r2SCAN+SOC gives the (100) surface of Y5SiSe5 in C2/m (18.2 Å film) (remark: doubtful: it includes the strain energy of another functional's geometry) a surface energy of 1.26 J/m². HSE06 gives an IrGe(110) slab in Pnma (9.0 Å film) (remark: doubtful: it includes the strain energy of another functional's geometry) a surface energy of 1.99 J/m². HSEsol predicts that the (110) surface of CuAuSn in F-43m (6.4 Å film) (remark: doubtful: it includes the strain energy of another functional's geometry) has a surface energy of 0.91 J/m². PBEsol gives a Sn2CdAs2(11-20) slab in R-3m (8.1 Å film) a surface energy of 0.59 J/m². HSE06 gives a ZnTi2O(001) slab in Cmcm (4.1 Å film) (remark: doubtful: it includes the strain energy of another functional's geometry) a surface energy of 1.28 J/m². WC predicts that a HfPo(11-20) slab in P63/mmc (7.4 Å film) has a surface energy of 0.79 J/m². PET-OMat-S (machine-learned potential) gives a hexagonal PdTe(10-10) slab (14.4 Å film) a surface energy of 0.38 J/m². MACE-MPA-0 (machine-learned potential) predicts that the (001) surface of Ta2WGe6 in C222 (20.1 Å film) has a surface energy of 1.36 J/m². r2SCAN+D3(BJ) predicts that an InSc2S(11-20) slab in R-3m (3.5 Å film) has a surface energy of 1.38 J/m². r²SCAN predicts that a Li6NCl3(11-20) slab in P-3m1 (5.4 Å film) has a surface energy of 0.49 J/m². MACE-MPA-0 (machine-learned potential) predicts that a Hf3Ca2O8(110) slab in C2/m (16.4 Å film) has a surface energy of 1.03 J/m². MACE-MPA-0 (machine-learned potential) gives a NiRuW2(100) slab in I4/mmm (5.7 Å film) a surface energy of 3.13 J/m². HSE06 predicts that a ZnCaBaAs2(110) slab in Cmc21 (8.4 Å film) (remark: doubtful: it includes the strain energy of another functional's geometry) has a surface energy of 0.84 J/m². r²SCAN gives a GaNb4Sb2(101) slab in I4/mcm (11.2 Å film) a surface energy of 1.79 J/m². SOGGA predicts that a HgSnS2(11-20) slab in P-3m1 (10.9 Å film) (remark: doubtful: it includes the strain energy of another functional's geometry) has a surface energy of 0.33 J/m². r²SCAN gives a Ni2PtMo(100) slab in I4/mmm (9.3 Å film) a surface energy of 2.61 J/m².